Relaxed structures from a DFT study of the aqueous cleavage of the Sn-O bond of Sn(OH)3-OIn(OH)2(H2O) (a cluster model of an oxide of In, Ga, Zn or Sn, such as IGZO or ITO) by HF with H3O⁺; 3 further explicit waters, its parts already together

They can include metastable forms and fragments. Learned potentials proposed many of the starting structures.

The products' complex (1 F, 17 H, 1 In, 11 O and 1 Sn atoms, charge +1, singlet), relaxed in B3LYP-D4 in a continuum of water:
31
pbc="F F F"
O -2.692 2.784 0.917
In -1.818 1.248 -0.525
O -1.394 0.181 1.334
O -2.512 2.425 -2.065
O 0.173 2.191 -0.372
Sn 2.218 -1.099 0.489
O 1.916 0.882 0.949
O -3.817 0.155 -0.339
O 1.401 -0.996 -1.387
F 4.054 -0.755 -0.306
O 0.347 -1.655 1.129
O -1.073 -0.472 -1.688
O 2.532 -3.299 -0.134
O 3.032 -1.71 2.242
H -3.769 -0.706 0.11
H -1.117 0.763 2.06
H -2.394 1.958 -2.905
H 3.294 -3.729 0.29
H 2.748 1.373 1.036
H -4.253 -0.015 -1.192
H 1.955 -0.479 -1.992
H -2.126 2.995 1.679
H 0.548 2.414 -1.239
H 0.39 -2.138 1.968
H -0.673 -0.558 1.258
H -0.072 -0.68 -1.559
H -1.553 -1.294 -1.498
H 2.645 -3.433 -1.091
H 0.894 1.661 0.138
H 3.999 -1.648 2.207
H -2.882 3.636 0.489

The reactants' complex (1 F, 17 H, 1 In, 11 O and 1 Sn atoms, charge +1, singlet), relaxed in B3LYP-D4 in a continuum of water:
31
pbc="F F F"
O -1.549 1.256 -3.145
In -0.89 0.706 -1.09
O -1.659 -1.352 -1.164
O -2.895 1.452 -0.456
O -0.396 0.237 0.927
Sn 0.879 -1.313 1.637
O -0.41 -2.634 0.682
O 2.103 0.456 2.22
O -0.094 -1.243 3.426
F 1.883 2.441 0.757
O 1.991 -1.247 -0.112
O 0.958 0 -2.021
O -0.044 2.684 -0.73
O 2.272 -2.577 2.412
H 3.049 0.251 2.299
H -1.188 -1.929 -0.449
H -3.632 0.85 -0.659
H -3.148 2.318 -0.822
H -1.043 -3.02 1.308
H 2.024 1.279 1.594
H -0.922 -0.746 3.342
H -2.51 1.224 -3.292
H -0.381 1.029 1.486
H 2.244 -2.143 -0.382
H -1.531 -1.797 -2.018
H 1.542 0.729 -2.29
H 1.456 -0.53 -1.269
H 0.797 2.603 -0.108
H 0.233 3.158 -1.531
H 2.011 -2.862 3.302
H -1.149 0.722 -3.854
